Calculated properties

Task: estimate the r2SCAN meta-GGA result for IrLaZn (Pnma).
Answer: unit cell dimension a 7.176 Å, b lattice parameter 4.178 Å, length of lattice vector c 8.280 Å, density ρ 10.61 g/cc, average nearest-neighbor distance 2.779 Å and minimum atomic pair distance r_min 2.665 Å

Task: estimate the r2SCAN meta-GGA result for Nb4Pt (C2/m).
Answer: unit cell dimension a 13.42 Å, b lattice parameter 4.652 Å, length of lattice vector c 2.776 Å, density ρ 10.94 g/cc, average nearest-neighbor distance 2.745 Å and β angle of the conventional unit cell 96.86 deg

Task: estimate the r2SCAN meta-GGA result for Al2NbTi (I-4m2).
Answer: unit cell dimension a 3.870 Å and length of lattice vector c 8.786 Å

Q: What does r2SCAN+D3(BJ) give for an I-on-S substitution (site 2 of 4) in SSeSn (Pm) (25% I)?
A: The unit cell dimension a is 6.641 Å, the b lattice parameter is 3.801 Å, the length of lattice vector c is 12.65 Å, the mean distance between the dopant and its 3 nearest neighbours is 3.069 Å and the relative variation of the volume per atom is 7.968 %.

Task: estimate the r2SCAN meta-GGA result for CHf2N3Ti2 (R3m).
Answer: unit cell dimension a 3.130 Å and length of lattice vector c 30.42 Å

Q: What does DFT (PBEsol) give for P substituting for N (next to 3 Hf and 3 V) in HfV3Ga2N2 (P3m1) (1 in 8)?
A: The unit cell dimension a is 3.043 Å, the length of lattice vector c is 12.78 Å, the mean distance between the dopant and its 6 nearest neighbours is 2.323 Å and the relative variation of the volume per atom is 3.823 %.

Task: estimate the DFT (PBEsol) result for a (100) film of CaPt2Ga2 (about 8 Å thick (on the ordered crystal's own axes)).
Answer: unit cell dimension a 4.092 Å, b lattice parameter 11.17 Å, average nearest-neighbor distance 2.605 Å and z_max − z_min of the atomic positions 6.209 Å

Task: estimate the r2SCAN meta-GGA result for AgF6Te (Fm-3m).
Answer: unit cell dimension a 8.573 Å, density ρ 3.683 g/cc and average nearest-neighbor distance 2.027 Å